Simulation summary

formula & system & method & remark & Morse estimate of the anharmonic vibrational wave number [cm⁻¹] \\
\hline
OH-terminated α-cristobalite SiO2(101) with 4.9 single Si-OH groups per nm² & band of the O-H stretch of hydrogen-bonded OH bonded to Si (one mode per cell) at the reacting site after the step O-HfCl3* + MeNH2 → O-HfCl2(NHMe)* + HCl (earlier: HfCl4 binds at O-H and loses Cl as HCl), slab model with a cell area of 1.6 nm² & r²SCAN+rVV10 & such values missed their lab check in r2SCAN+rVV10; the product may have lower forms; rough for a hydrogen-bonded group & 2780 \\